Simulation summary

r²SCAN+rVV10 predicts that Cmcm Pd3S(110) on P63/mmc K3Bi(10-10) has a minimum distance across the interface d_min of 2.71 Å and an interface dipole Δ of 2.93 eV.